Computed values

Crystal & Space group & Case & Functional & Remark & Result \\
\hline
w-GaN:Lu with Lu at 16.7% of cation sites & - & (0001)-oriented film at +2% biaxial strain, single Ga40Lu8N48 special quasirandom structure & HSE06 on r²SCAN+rVV10 geometries & this method missed its lab check & theoretical E_g (counting any defect levels) 2.94 eV \\
monoclinic (P21/c) HfO2 & - & clamped to the polar phase's (101) plane at +1% biaxial strain, in its own lowest orientation & PBEsol & not checked against measurements; the monoclinic phase is strongly distorted & theoretical E_g 4.61 eV \\
polar orthorhombic (Pca21) HfO2 with Sc on 6.25% of the cation sites and F on 3.12% of the anion sites & - & stress-free, one quasi-random Hf30Sc2O62F2 cell, uniform polarization reversal through the tetragonal structure & HSE06 on r²SCAN+rVV10 geometries & - & theoretical E_g (at the transition state) 6.34 eV \\
wurtzite AlN with Zn on 16.7% of the cation sites and Ti on 16.7% of the cation sites & - & stress-free, one quasi-random Al32Zn8Ti8N48 cell & HSE06 & this method missed its lab check & theoretical E_g (counting any defect levels) 2.61 eV \\
antipolar Pbca phase of Hf0.5Zr0.5O2 with Al and Ta substituted on 12.5% and 12.5% of the cation sites, respectively & - & zero stress, one Hf12Zr12Al4Ta4O64 special quasirandom structure (SQS) & HSE06 on r²SCAN+rVV10 geometries & not checked against measurements & theoretical E_g (counting any defect levels) 5.02 eV \\
Ti-substituted Pca2₁ Hf0.5Zr0.5O2, 6.25% of cation sites & - & (001) epitaxial film, biaxial strain of +1%, alloy modelled by one Hf15Zr15Ti2O64 SQS, spatially uniform switching where the spacer layers turn polar and the polar layers turn into spacers & HSE06 on r²SCAN+rVV10 geometries & - & theoretical E_g (at the transition state) 4.36 eV \\
Ba3Hf2O7 & I4/mmm & - & LDA & this method missed its lab check & theoretical E_g 3.48 eV \\
tetragonal (P42/nmc) HfO2 doped with Si on 6.25% of the cation sites, plus uncompensated vacancies on 3.12% of the O sites & - & zero stress, one Hf30Si2O62 special quasirandom structure (SQS) & HSE06 on r²SCAN+rVV10 geometries & not checked against measurements & theoretical E_g (counting any defect levels) 1.92 eV \\
antipolar orthorhombic (Pbca) ZrO2 with Ti on 25% of the cation sites & - & stress-free, one quasi-random Zr24Ti8O64 cell & r2SCAN & not checked against measurements & theoretical E_g (counting any defect levels) 2.99 eV \\
HfO2:Co (Pca2₁, 6.25% cation-site substitution, 3.12% of O sites vacant for charge balance) & - & zero stress, one Hf30Co2O62 special quasirandom structure (SQS) & PBEsol & not checked against measurements & theoretical E_g (counting any defect levels) 0.66 eV \\
Hf0.5Zr0.5O2 + 12.5 at.% Nd (cation basis), orthorhombic Pbca, antipolar, with 3.12% of O sites empty to balance the dopant charge & - & zero stress, one Hf14Zr14Nd4O62 special quasirandom structure (SQS) & HSE06 on r²SCAN+rVV10 geometries & not checked against measurements; 4f levels left out & theoretical E_g (counting any defect levels) 5.24 eV \\
In- and Ta-codoped o-ZrO2 (Pca2₁), In at 3.12% and Ta at 3.12% of the cation sublattice & - & zero stress, one Zr30InTaO64 special quasirandom structure (SQS) & HSE06 & not checked against measurements & theoretical E_g (counting any defect levels) 5.31 eV \\
zb-AlN:Zn,Ti with Zn on 8.33% and Ti on 8.33% of cation sites & - & zero stress, one Al40Zn4Ti4N48 special quasirandom structure (SQS) & HSE06 on r²SCAN+rVV10 geometries & this method missed its lab check & theoretical E_g (counting any defect levels) 2.77 eV \\
wurtzite GaN with B on 16.7% of the cation sites & - & (0001) film at -2% biaxial strain, one quasi-random Ga40B8N48 cell & r²SCAN+rVV10 & the same calculation in HSE06 missed its lab check & theoretical E_g (counting any defect levels) 2.84 eV \\
Be-doped rock-salt MgO (1 Be replacing Mg in 16 formula units) & - & (111)-oriented film, in-plane lattice constants fixed to those of TiN, space group Cm (No. 8) & r²SCAN+rVV10 & not checked against measurements & theoretical E_g 5.33 eV \\
antipolar Pbca phase of HfO2 with Gd and Ta substituted on 12.5% and 12.5% of the cation sites, respectively & - & zero stress, one Hf24Gd4Ta4O64 special quasirandom structure (SQS) & HSE06 on r²SCAN+rVV10 geometries & not checked against measurements; 4f levels left out & theoretical E_g (counting any defect levels) 5.03 eV \\
perovskite polymorph of SrTiO3 & - & C2/c film in (111) orientation, strained -1% along both in-plane directions & HSE06 on r²SCAN+rVV10 geometries & not checked against measurements; its symmetry isn't settled & theoretical E_g 3.47 eV \\
rutile-type TiO2 with 2 Sc and 1 W substituted on the Ti sublattice per 8-formula-unit cell & - & lowest-energy atomic arrangement found, Imm2 after optimization at zero stress & LDA & not checked against measurements & theoretical E_g 1.90 eV \\
ZrO2:Mg (Pca2₁, 3.12% cation-site substitution, 1.56% of O sites vacant for charge balance) & - & (111)-oriented film at -3% biaxial strain, single Zr31MgO63 special quasirandom structure & HSE06 on r²SCAN+rVV10 geometries & not checked against measurements & theoretical E_g (counting any defect levels) 5.19 eV \\
polar orthorhombic (Pca21) ZrO2 with Ba on 3.12% of the cation sites and compensating vacancies on 1.56% of the O sites & - & clamped to the polar phase's (111) plane at -1% biaxial strain, in its own lowest orientation, one quasi-random Zr31BaO63 cell & r²SCAN+rVV10 & not checked against measurements & theoretical E_g (counting any defect levels) 4.21 eV \\
bilayer of GaSe-type In2SSe (Se-In-In-S from the bottom) on InSe in AbbA CbbC stacking & - & sites labeled bottom to top, uppercase for anions and lowercase for cations, strained to the same lattice parameter & rev-vdW-DF2 & not checked against measurements & theoretical E_g 0.97 eV \\
layer-ordered Zr-doped m-HfO2 (P21/c, 50% of cations, consecutive cation planes filled in turn normal to the polar phase's a direction) & - & Hf16Zr16O64 cell at its equilibrium lattice parameters & HSE06 & - & theoretical E_g (counting any defect levels) 5.33 eV \\
w-AlN with 6.25% O on the anion sublattice and 2.08% compensating vacancies on the cation sublattice & - & (0001)-oriented film, -2% biaxial strain, Al47N45O3 supercell & HSE06 on r²SCAN+rVV10 geometries & this method missed its lab check & theoretical E_g (counting any defect levels) 4.89 eV \\
8-formula-unit BaTiO3 perovskite supercell with 4 Sn substituted for Ti & - & one quasi-random cell, stress-free, space group Cc & LDA & not checked against measurements & theoretical E_g 2.82 eV \\